First-principles data

crystal; space group; method; remark; ΔH_mix relative to GaAl₂N₃ (Cc) and GaIn₂N₃ (Cc) [meV atom⁻¹]
Ga2Al3InN6; P1; DFT-HSE06; doubtful: it includes the strain energy of another functional's geometry; 24.54